Calculated properties

Crystal & Symmetry & Case & Method & Remark & Result \\
\hline
rutile TiO2 & P42/mnm & Au on Ti's site, net spin 1 μB at charge 0 and 0 μB at charge -1, in a metastable form at charge 0 and -1 & HISS & one charge is never the lowest (negative U); depends on the cell's size; a lower state was found; such barriers missed their lab check, and real ones can be far lower & electron capture barrier from Marcus theory (initial charge state 0) 0.23 eV \\
clean iridium (111) surface & - & ordered monolayer of the carboxylic acid C12H22O2 (R-COOH → RCOO* + ½ H2, R = undec-10-enyl), coverage 3.93 molecules nm⁻², 1 per surface cell & optB88-vdW on rev-vdW-DF2 geometries & not checked against measurements; noisy by about 0.05 eV & substrate workfunction (WF) before SAM deposition 5.77 eV \\